Calculated properties

- Na2MnSc2S6 [C2/m]: r2SCAN volume 21 Å3/atom
- LiBa3Ru2O9 [Cmcm]: HSE06 calculated direct band gap 0.70 eV
- alpha-IrSn4: r2SCAN electronic DOS at the Fermi energy 0.25 per eV per atom
- KNiPaS4 [P-1]: HSE06 calculated bandgap energy 2.1 eV